{"compound": "gas-phase dissociation WOCl4(SMe2) → WOCl3(SMe2) + Cl", "method": "r2SCAN-D4//ωB97X-D3(BJ)", "remark": "not checked against measurements", "bond dissociation energy (BDE) at 0 K [eV]": 2.60}
{"compound": "the gas-phase dissociation GeEt4 → GeEt3 + C2H5", "method": "B2GP-PLYP-D3(BJ)//ωB97X-D3(BJ)", "remark": "not checked against measurements", "bond dissociation energy (BDE) at 0 K [eV]": 3.25}